Simulation summary

PBEsol+U run on VSc2PO8 [I-4m2, No. 119], at 1.5 GPa finished: directionally averaged hole effective mass (harmonic mean) = 4.906 m_e
PBEsol run on Cd5ZnS4TeSe [Pm] finished: directionally averaged hole effective mass (harmonic mean) = 0.233 m_e
PBEsol run on Ca4N2Se [Cmcm, No. 63], at 20 GPa finished: computed bandgap = 0.85 eV
PBEsol run on SnCdAg2Te4 [I-42m, No. 121] finished: mean atomic volume = 32.8 A^3/atom
HSE06 run on Cu4SiGeTe6 [Cm, No. 8], -1.6% equibiaxial strain in (100) finished: computed bandgap = 0.00 eV
GW (G0W0 from HSE06) run on Ga7P6Sb [Cm] finished: computed minimum direct energy gap = 1.754 eV
SevenNet-0 (machine-learned potential) run on Li2YScTe4 [P2/m] finished: bulk modulus B = 35 GPa
PBEsol run on CsTl2NbTe4 [I-42m] finished: directionally averaged hole effective mass (harmonic mean) = 0.445 m_e